Q: What does HSE06+D3(BJ) give for C30H32N2O2 (space group P-1) (at 3 GPa) (remark: doubtful: the cell isn't fully relaxed)?
A: The lowest ω_opt(Γ) (< 0 if imaginary) is 59.57 1/cm.

Q: What does PET-MAD-S 1.6 (machine-learned potential) give for rhombohedral LaTiP2 (space group R-3m, no. 166)?
A: The lowest ω_opt(Γ) (< 0 if imaginary) is 132.6 1/cm.

Task: estimate the PET-OMat-S (machine-learned potential) result for Ca8InN4 (space group R-3m).
Answer: lowest ω_opt(Γ) (< 0 if imaginary) 34.26 1/cm

Q: What does rVV10 give for triclinic C16H12N2O8PtS4 (space group P-1, no. 2) (at a pressure of 6 GPa)?
A: The lowest ω_opt(Γ) (< 0 if imaginary) is 75.44 1/cm.